First-principles data

amorphous TiO₂ film surface with an areal OH density of 4.1/nm², reaction O-H* + MoOF4 → O-MoOF3* + HF, 1.46 nm² of surface per supercell by rev-vdW-DF2//r²SCAN+rVV10 (remark: r2SCAN+rVV10 missed its lab check on barriers; one patch of a glass that a learned potential made) → activation barrier from the adsorbed state 0.55 eV, ETS relative to the separated reactants -0.58 eV
CHC adlayer on the Al-terminated Al₃Ta (110) facet, slab area 1.4 × 10⁻¹⁴ cm² per cell by optB88-vdW//rev-vdW-DF2 (remark: not checked against measurements) → adlayer formation energy per adsorbate at 0.7/nm², with gaseous CH₄ and H₂ as reference states 3.22 eV
supported Ni_6 cluster on bare θ-TaN(0001), Ta-terminated, lowest-energy isomer identified, without surface reaction by DFT-PBEsol (remark: the same calculation in r2SCAN+rVV10 missed its lab check) → −E_form per atom of the adsorbed cluster, relative to isolated adatoms (positive = stable) 0.17 eV, energy to remove one atom from the cluster as an isolated adatom 0.42 eV, excess energy per atom relative to the bulk metal -0.36 eV, per-atom atomisation energy of the adsorbed cluster into gas-phase atoms, leaving the clean slab 5.82 eV, energy required to break up into separate 4- and 2-atom clusters on the surface 0.68 eV, energy required to break up into separate 3- and 3-atom clusters on the surface 0.62 eV
gas-phase dissociative ionization e⁻ + Sb(SiMe3)2 → Sb(SiMe3) + SiMe3⁺ + 2 e⁻ by CCSD(T)//ωB97X-D3(BJ) (remark: not checked against measurements) → Eth (thermochemical, 0 K) 8.73 eV
orthorhombic ZrMoSi (space group Pnma), at the r2SCAN equilibrium geometry, lattice constants ordered b < a < c by DFT-r2SCAN → ballistic conductance per unit area across the (111) plane 0.324 ×10¹⁵ S/m²
amorphous In-Ga-Zn oxide (In:Ga:Zn = 1:1:4), O atom (bonded to 4 Zn at 1.93 to 2.01 Å), defect-free, quenched sample 1 by HSE06 on r²SCAN geometries (remark: such values missed their lab check; a learned potential made the glass; the sign means little, as η is near 1) → ¹⁷O quadrupole coupling constant (C_Q) -2.55 MHz
hexagonal Ru (space group P6₃/mmc), free-standing (112̄0) slab, 0.68 nm thick,, thickness of 5 atomic planes by PBEsol on rescaled r²SCAN geometries (remark: functionals differ widely on its moments) → highest atom-resolved magnetic moment 0.00 μ_B
InP (space group F4̄3m), ordered alloy with S substituting for 1 of 8 P atoms, electrically neutral F4̄3m cell of In₈P₇S, shear loading along [112̄] on (111), fully relaxed apart from the imposed shear by DFT-r2SCAN → strain normal to the shear plane at 42% shear strain -2.4 %, strain normal to the shear plane at 43.9% shear strain -2.8 %, strain normal to the shear plane at 45.5% shear strain -3.0 %, strain normal to the shear plane at 47.2% shear strain -3.4 %, strain normal to the shear plane at 49% shear strain -3.7 %